LuAl (No. 221), -1.6% [001] uniaxial strain by SevenNet-l3i5 (machine-learned potential) -> frequency of the lowest Γ-point optical mode (negative values denote imaginary frequencies) 232.6 cm⁻¹
MgAl2GeN4 (No. 121) by r2SCAN -> frequency of the lowest Γ-point optical mode (negative values denote imaginary frequencies) 291.9 cm⁻¹, average ε_∞ 4.488, isotropically averaged refractive index n(λ → ∞) 2.119, signed birefringence (n_ε − n_ω) 0.048
HfMo2N (Cmmm) by PBEsol -> frequency of the lowest Γ-point optical mode (negative values denote imaginary frequencies) 111.2 cm⁻¹
γ-Ge3N4 (No. 227) by PET-OMAD-S (machine-learned potential) -> frequency of the lowest Γ-point optical mode (negative values denote imaginary frequencies) 147.2 cm⁻¹
Cu2NiSiO4 (No. 10) by PBE0 -> frequency of the lowest Γ-point optical mode (negative values denote imaginary frequencies) 108.9 cm⁻¹
Rb2Ag2SeTe (No. 187), (10-10) biaxial strain, ε = -1% by HSE06 -> frequency of the lowest Γ-point optical mode (negative values denote imaginary frequencies) 37.62 cm⁻¹
kusachiite (Bi2CuO4) by r2SCAN (remark: not the ground state) -> frequency of the lowest Γ-point optical mode (negative values denote imaginary frequencies) 40.99 cm⁻¹
BeCd3S2Te2 (Cm) by r2SCAN -> frequency of the lowest Γ-point optical mode (negative values denote imaginary frequencies) -105.4 cm⁻¹